DFT results

## hexagonal La2O3 (space group P-3m1), Bi on La's site, charge +1, spin 1/2, about C3v symmetry, nucleus: La with 7 O at 2.38 to 2.75 Å, 5.32 Å from the atom with the most spin, mean of 3 alike
PBEsol on HSE06 geometries results
remark: this charge is never the stable one; the isotropic part lacks core polarization
A_iso(¹³⁹La): 11.3 MHz
anisotropic ¹³⁹La hyperfine coupling constant b (A∥ = a + 2b): 5.79 MHz